Computed values

Task: estimate the rev-vdW-DF2 result for the band of the Al-O stretch of OH bonded to two Al and Hf (mixed with the motion of the slab's own bonds; skeletal bend at Al bonded to six O; one mode per cell) at the reacting site before the step O-HfCl3* + H2O → O-HfCl2(OH)* + HCl (earlier: HfCl4 binds at O-H and loses Cl as HCl) on hydroxylated α-Al2O3(0001), with 15.3 bridging OH per nm² (1.4 nm² cell).
Answer: average length of the bonds undergoing the stretching vibration 1.870 angstrom

Task: estimate the rev-vdW-DF2 result for the band of the Si-Si stretch of Si bonded to C, two Cl and Si (mixed with the symmetric Si-Cl stretch of Cl bonded to Si; motion of the slab's own bonds; one mode per cell) at the reacting site after the step Si-H* + Si(nPr)Cl3 → Si-Si(nPr)Cl2* + HCl on (2×1)-reconstructed Si(100) surface with each dimer atom capped by a single H (1.2 nm² cell) (remark: the product may have lower forms).
Answer: average length of the bonds undergoing the stretching vibration 2.351 angstrom